compound; symmetry; case; method; remark; result
lithium magnesium gallium telluride LiMg6GaTe8; No. 216; -; r²SCAN+rVV10; -; formation energy per atom -0.91 eV atom⁻¹
nickel thorium oxide Ni4Th3O4; No. 139; -; DFT (r2SCAN); -; formation energy per atom -2.21 eV atom⁻¹
intermetallic MnBe; No. 221; -; DFT (r2SCAN); -; K0 147 GPa
Sr3AsBr3; No. 221; Se dopant on a Br site; the study of a defect (r²SCAN, against HSE06's band edges, with one trapped carrier's self-interaction removed); -; formation energy of the defect with the Fermi level at mid-gap, under growth conditions that favour it 0.53 eV
CoAl6; Cmcm; (221) surface, no spin; DFT (r2SCAN); -; surface energy 1.04 J/m²
Lu6Y6Ni2CuGa3Ge6; No. 11; -; DFT (r2SCAN); the magnetic order is undecided; total magnetic moment per atom 0.00 μB/atom
praseodymium titanium oxide Pr2Ti3O9; No. 165; -; DFT (r2SCAN); -; K0 190 GPa
manganese chromium hafnium oxide MnCrHfO7; No. 147; -; r²SCAN+U+rVV10; the magnetic order is undecided; total magnetic moment per atom 0.30 μB/atom
In4SbSe3; I4/mmm; -; r²SCAN+rVV10; -; "density 6.69 g/cc; decomposition energy (negative if stable) 63 meV/atom; cohesive energy of the solid 3.16 eV atom⁻¹; density of states at the Fermi level 0.34 per eV per atom"
Li2Mg(CO3)2·2H2O; No. 14; -; r²SCAN+rVV10; -; "density 2.19 g/cc; decomposition energy (negative if stable) 22 meV/atom; cohesive energy of the solid 4.84 eV atom⁻¹"
ordered Na0.5Li0.5NbTe2; No. 58; -; r²SCAN+rVV10; -; formation energy per atom -0.76 eV atom⁻¹
ordered MgIn0.25Ga1.75Te4 (11-1); No. 1; -; DFT (r2SCAN); -; surface energy 0.38 J/m²
titanium cobalt germanide TiCoGe; No. 216; (331) surface; DFT (r2SCAN); -; surface energy 1.86 J/m²
lithium gold molybdenum oxide Li11AuMo6O24; No. 1; -; hybrid DFT (HSE06); -; formation energy per atom -2.07 eV atom⁻¹
platinum silicide Pt2Si; No. 139; -; RPBE; +0.04 eV on another face; DFT-RPBE adsorption energy of atomic hydrogen minus that of CO 1.14 eV
intermetallic Y6Mg22Zr; No. 160; H interstitial defect; DFT (r2SCAN); -; "binding energy (BE) of one additional H atom 1.20 eV; excess volume of the cell with one added H atom over the pristine cell 0.5 Å^3; change in the cell's net magnetic moment due to a single hydrogen interstitial -0.51 μ_B"
Ta5C3N3 (13-3); No. 12; -; DFT (r2SCAN); -; vacuum work function 3.53 eV
ordered CuSe0.5S0.5 (01-15); No. 160; -; DFT (r2SCAN); perhaps lowered by a distortion; surface energy 0.17 J/m²
CuMg4O5; C2/m; -; r²SCAN+U; -; "modulus of elasticity in shear 114 GPa; Young's modulus 276 GPa"
lithium platinum rhodium oxide LiPtRhO4; No. 10; -; DFT (r2SCAN); -; volume per atom 11.6 Å³/atom
Tl3CdBr2Cl3; C2/m; S on Cl's site; r²SCAN+rVV10, against HSE06's band edges; -; "depth of the impurity acceptor level above the top of the valence band 0.38 eV; deepest defect level measured from the nearest band edge 0.38 eV"
Cd(OH)F; P212121; -; DFT (r2SCAN); -; "modulus of elasticity in shear 27 GPa; Young's modulus 73 GPa"
calcium nickel oxide Ca2NiO4; No. 64; -; DFT (r2SCAN); -; total magnetic moment per atom 0.00 μB/atom
TlCa5Co2(SeO3)8; No. 13; -; r²SCAN+U; the magnetic order is undecided; total magnetic moment per atom 0.17 μB/atom
Cs4TlPb2SbF12; No. 148; -; hybrid DFT (HSE06); -; total magnetic moment per atom 0.00 μB/atom
La2NdCuAl2O9; No. 74; -; DFT (r2SCAN); 4f moments left out; total magnetic moment per atom 0.00 μB/atom
platinum gallium silicide Pt2GaSi; No. 31; -; DFT (r2SCAN); -; formation energy per atom -0.74 eV atom⁻¹
ordered PbHf0.25Ti0.75O3; No. 160; -; hybrid DFT (HSE06); -; formation energy per atom -2.40 eV atom⁻¹
full-Heusler Rh2MnSn; -; -; DFT (r2SCAN); -; calculated Eg 0.00 eV
silver gold scandium oxide AgAu3Sc4O8; No. 194; -; r²SCAN with spin-orbit coupling; -; "valence-band-edge spin splitting calculated with r²SCAN 0.000 meV; coefficient of the k-linear term in the valence-band-edge spin splitting calculated with r2SCAN 0.00 eV Å; r2SCAN Rashba fraction of the VBM spin texture 0.00 %; CB-edge spin splitting Δc from r2SCAN 0.000 meV; linear-in-k spin-splitting parameter of the conduction band edge from r²SCAN 0.00 eV Å"
strontium vanadium fluoride SrV2F12; No. 15; -; r²SCAN+U+rVV10; -; volume per atom 13.0 Å³/atom
ZnGa2GeAs4; No. 112; face: (0 0 1); r²SCAN+rVV10; -; surface energy γ of the (001) face with its energetically favored termination 0.91 J/m²